{"compound": "HfO4Zr", "space_group": "Pc, #7", "system": "Y_Zr–La_Hf complex, ordered alloy", "method": "r2SCAN meta-GGA", "remark": "the host may rearrange around La_Hf–Y_Zr(+2); the host may rearrange around La_Hf(+1); the host may rearrange around Y_Zr(+1)", "E_b for La_Hf^{+} + Y_Zr^{+} → (La_Hf–Y_Zr)^{2+} (positive if bound) [eV]": 0.21}